DFT results

1. NiAs-type chromium monotelluride [P6₃/mmc, no. 194]: WC (remark: not the ground state) net magnetic moment μ 0.0 μB/atom; vs experiment: saturation moment per atom = 1.2 μB (hexagonal pyrrhotite structure, 0 K)
2. TiSiC2 [P3m1]: MACE-MPA-0+D3(BJ) (machine-learned potential) G_Hill 68.96 GPa, Hill Young's modulus E_H 183.6 GPa, c11 323.0 GPa, c12 148.7 GPa, c13 105.2 GPa, c33 282.2 GPa
3. Al3In2N3Sb2 [Cm]: PBE near-Fermi-level density of states (DOS, window half-width ≈ 0.2 eV) 0.252 states/eV per atom
4. InGaSSe [R3m]: MACE-MPA-0+D3(BJ) (machine-learned potential) bulk elastic modulus 26 GPa
5. Sr-Mg-Bi compound SrMg₂Bi₂ [P3̄m1, no. 164], lattice parameters set to CaMg₂Bi₂ values: TPSS (remark: doubtful) electron effective mass 0.28 m0
6. WMoSe4, sheet, +1.6% biaxial strain in its plane: PBE harmonic mean of the directional hole effective masses 0.512 m0, elastic strain energy 6.323 meV atom⁻¹, mean in-plane 2D stress (positive = tensile) 2.073 N/m
7. MoBiI [P-6m2]: rev-vdW-DF2 average volume per atom 26 Å3/atom
8. CoZnO₂ (cobalt zinc oxide) [Cm, no. 8], -3% (001) biaxial strain: MACE-MPA-0 (machine-learned potential) average volume per atom 12 Å3/atom
9. tetragonal zirconium oxide, ε_[110] = +1%, uniaxial: GW (G₀W₀@PBE) theoretical minimum direct energy gap 5.568 eV; vs experiment: ZrO2 (tetragonal, P42/nmc): smallest direct gap = 5.87 eV (film, nanostructure, 5 nm layers in Al2O3 nanolaminate, Al2O3 absorption subtracted, optical transmission and reflection)
10. zinc-blende SiGe [F-43m]: PBE0@PBE theoretical band-gap energy 1.7 eV; vs experiment: Si0.5Ge0.5 (alloy, amorphous): optical gap = 1.45 eV (film, hydrogenated a-Si,Ge:H, about 50 at.% Ge, glow discharge, Tauc plot)
11. HgZnPt2F12 [P-1]: PET-MAD-S 1.6 (machine-learned potential) G_Hill 18.21 GPa, Hill Young's modulus E_H 47.23 GPa, Poisson's ratio ν_H in the Hill approximation 0.297, longitudinal sound velocity v_l (polycrystalline) 3.000 km s⁻¹, transverse acoustic velocity v_T in polycrystalline form 1.612 km s⁻¹, Debye characteristic temperature from elastic data 227.3 K
12. KNbS₃ (potassium niobium sulfide) [R3m, no. 160]: r2SCAN (remark: doubtful) electron effective mass 0.43 m0